- amorphous HfO<sub>2</sub> surface with OH at an areal density of 6.7 nm⁻², Hf atom (bonded to 4 O, and to 3 O of the surface) of intact adsorbed Hf(OMe)4, coverage 0.84 per nm²: HSE06 ΔSCF on r²SCAN+rVV10 geometries (remark: its lab check passed, but had no case like this; one small patch, and a learned potential made the glass; its calibration, in a metal, may not carry over; less sure for a transition metal in a compound) Hf 4f7/2 core-level binding energy (CLBE, from the surface's pre-adsorption vacuum level, aligned to one measured peak) 21.32 eV
- α-quartz SiO2(10-10) with 7.6 vicinal silanols per nm², Hf atom (in Cl3Hf; bonded to 3 Cl, and to 3 O of the surface) of the adsorbed product of the step O-H* + HfCl4 → O-HfCl3* + HCl, coverage 0.76 per nm²: r²SCAN ΔSCF on r²SCAN+rVV10 geometries (remark: its lab check passed, but had no case like this; its calibration, in a metal, may not carry over; the product may have lower forms; less sure for a transition metal in a compound) Hf 4f7/2 core-level binding energy (CLBE, from the surface's pre-adsorption vacuum level, aligned to one measured peak) 23.23 eV
- NH<sub>2</sub>/NH-terminated β-Si<sub>3</sub>N<sub>4</sub>(0001) with 6.0 NH<sub>2</sub> nm⁻² and 6.0 NH nm⁻², Hf atom (in ClH7HfN3Si; bonded to 3 N, and to 4 N of the surface) of the adsorbed product of the step Hf-N-H* + SiH2Cl2 → Hf-N-SiH2Cl* + HCl (earlier: HfCl4 binds at N-H and loses Cl as HCl, then NH3 replaces the grafted group's Cl with NH2, releasing HCl (three times)), coverage 0.67 per nm²: r²SCAN ΔSCF on r²SCAN+rVV10 geometries (remark: its lab check passed, but had no case like this; its calibration, in a metal, may not carry over; the product may have lower forms; less sure for a transition metal in a compound) Hf 4f7/2 core-level binding energy (CLBE, from the surface's pre-adsorption vacuum level, aligned to one measured peak) 19.35 eV
- Mo(110), with half a layer of O in threefold hollows (2×1), Hf atom (in C9H17HfN2; bonded to 2 N and 5 C, and to 2 O of the surface) of reacted HfCp(NMe2)3 (split into C9H17HfN2 (on Mo and O) and C2H6N (on Mo)), coverage 0.89 per nm²: r²SCAN ΔSCF on r²SCAN+rVV10 geometries (remark: its lab check passed, but had no case like this; its calibration, in a metal, may not carry over; other products may be lower; less sure for a transition metal in a compound) E<sub>B</sub>(Hf 4f7/2) (E<sub>F</sub> = 0, calibrated to one experimental line) 16.01 eV